* Pd<sub>6</sub>GeAs<sub>2</sub> in P-62m: r²SCAN Pd 4d PDOS at E<sub>F</sub> (states/eV/Pd atom) 0.34, Ge 4s PDOS at E<sub>F</sub> (states/eV/Ge atom) 0.046, Ge 4p PDOS at E<sub>F</sub> (states/eV/Ge atom) 0.23, As 4s PDOS at E<sub>F</sub> (states/eV/As atom) 0.14, As 4p PDOS at E<sub>F</sub> (states/eV/As atom) 0.61
* Zr3Ti2Ni3 in P63/mcm: r²SCAN Zr 4d PDOS at E<sub>F</sub> (states/eV/Zr atom) 0.99, Ti 3d PDOS at E<sub>F</sub> (states/eV/Ti atom) 1.10, Ni 3d PDOS at E<sub>F</sub> (states/eV/Ni atom) 0.47
* Sr<sub>2</sub>RhAgC in P4/mmm: r²SCAN Sr 4d PDOS at E<sub>F</sub> (states/eV/Sr atom) 0.34, Rh 4d PDOS at E<sub>F</sub> (states/eV/Rh atom) 0.30, Ag 4d PDOS at E<sub>F</sub> (states/eV/Ag atom) 0.014, C 2p PDOS at E<sub>F</sub> (states/eV/C atom) 0.28
* SrCo<sub>3</sub>P<sub>2</sub> in C2/m: r²SCAN Sr 4d PDOS at E<sub>F</sub> (states/eV/Sr atom) 0.20, Co 3d PDOS at E<sub>F</sub> (states/eV/Co atom) 0.45, P 3p PDOS at E<sub>F</sub> (states/eV/P atom) 0.20
* LaAg<sub>2</sub>In<sub>3</sub> in C2/m: r²SCAN La 5d PDOS at E<sub>F</sub> (states/eV/La atom) 0.81, La 4f PDOS at E<sub>F</sub> (states/eV/La atom) 0.10, Ag 4d PDOS at E<sub>F</sub> (states/eV/Ag atom) 0.048, In 5s PDOS at E<sub>F</sub> (states/eV/In atom) 0.049, In 5p PDOS at E<sub>F</sub> (states/eV/In atom) 0.34
* Ca<sub>6</sub>Au<sub>5</sub>Sb in Immm: r²SCAN Ca 3d PDOS at E<sub>F</sub> (states/eV/Ca atom) 0.41, Au 5d PDOS at E<sub>F</sub> (states/eV/Au atom) 0.035, Sb 5s PDOS at E<sub>F</sub> (states/eV/Sb atom) 0.015, Sb 5p PDOS at E<sub>F</sub> (states/eV/Sb atom) 0.18
* LaPt<sub>2</sub>GaGe in P4/nmm: r²SCAN Ge 4p PDOS at E<sub>F</sub> (states/eV/Ge atom) 0.47
* ordered Ba<sub>0.5</sub>Ca<sub>0.5</sub>GaSi in P6<sub>3</sub>/mmc: r²SCAN Ba 5d PDOS at E<sub>F</sub> (states/eV/Ba atom) 0.95, Ca 3d PDOS at E<sub>F</sub> (states/eV/Ca atom) 0.51, Ga 4s PDOS at E<sub>F</sub> (states/eV/Ga atom) 0.029, Ga 4p PDOS at E<sub>F</sub> (states/eV/Ga atom) 0.34, Si 3p PDOS at E<sub>F</sub> (states/eV/Si atom) 0.18
* CaC2-type GdC<sub>2</sub>: r²SCAN Gd 5d PDOS at E<sub>F</sub> (states/eV/Gd atom) 0.38, Gd 4f PDOS at E<sub>F</sub> (states/eV/Gd atom) 0.068, C 2p PDOS at E<sub>F</sub> (states/eV/C atom) 0.15
* PdAgAu<sub>2</sub> in P4/mmm: r²SCAN Pd 4d PDOS at E<sub>F</sub> (states/eV/Pd atom) 0.22, Ag 4d PDOS at E<sub>F</sub> (states/eV/Ag atom) 0.057, Au 5d PDOS at E<sub>F</sub> (states/eV/Au atom) 0.10
* Sr2MgZn3Ge4 in P-4m2: r²SCAN Sr 4d PDOS at E<sub>F</sub> (states/eV/Sr atom) 0.16, Zn 3d PDOS at E<sub>F</sub> (states/eV/Zn atom) 0.014, Ge 4s PDOS at E<sub>F</sub> (states/eV/Ge atom) 0.038, Ge 4p PDOS at E<sub>F</sub> (states/eV/Ge atom) 0.42
* AgV<sub>4</sub>S<sub>8</sub> in Pm: r2SCAN+rVV10 Ag 4d PDOS at E<sub>F</sub> (states/eV/Ag atom) 0.007, V 3d PDOS at E<sub>F</sub> (states/eV/V atom) 0.42, S 3p PDOS at E<sub>F</sub> (states/eV/S atom) 0.036